Calculated properties

monoclinic ordered Sn$_{0.5}$Ge$_{0.5}$O$_{2}$ (#9), at the lattice parameters of SnSiO$_{4}$ / DFT-PBE / calculated bandgap 2.64 eV